Calculated properties

According to DFT-HSE06, SnScAl2 (P4/mmm) (on the lattice of Mg2ScSn) (remark: doubtful) has a mean Fermi velocity of 5.054 10⁵ m/s.
According to OFR2, IrSi (P4/nmm) (remark: doubtful) has a mean Fermi velocity of 4.606 10⁵ m/s.
At the HISS level, AlNiRuTa (F-43m) shows a mean Fermi velocity of 4.974 10⁵ m/s, an elastic constant C11 of 196.7 GPa, an elastic constant C12 of 265.2 GPa and an elastic constant C44 of 119.8 GPa.
According to DFT-PBEsol, zirconium monosulfide (ZrS) (P4/nmm) (-0.8% biaxial strain in the (110) plane) (remark: doubtful) has a mean Fermi velocity of 5.186 10⁵ m/s.
At the DFT-HSE06 level, L12 CdPt3 (on the lattice of Pt3Ag) (remark: doubtful) shows a mean Fermi velocity of 5.022 10⁵ m/s.
According to DFT-PBEsol, ZnV (P21/m) (remark: doubtful) has a mean Fermi velocity of 2.218 10⁵ m/s.
At the MS-B86bl level, Ga2SbSe (P4/mmm) (remark: doubtful) shows a mean Fermi velocity of 9.381 10⁵ m/s.
According to HSEsol, RhMoHfTa (P4mm) (remark: doubtful) has a mean Fermi velocity of 3.649 10⁵ m/s.
According to vdW-DF3-opt1, ZnRuZr2 (P4/mmm) (remark: doubtful) has a mean Fermi velocity of 3.367 10⁵ m/s.
At the mBEEF level, CuNiRhSc (F-43m) shows a mean Fermi velocity of 3.781 10⁵ m/s.
At the LAK level, VNb2 (P-3m1) (remark: doubtful) shows a mean Fermi velocity of 2.986 10⁵ m/s.
According to DFT-r2SCAN, ordered ScGa0.5Al0.5 (Fm-3m) (remark: doubtful) has a mean Fermi velocity of 3.673 10⁵ m/s.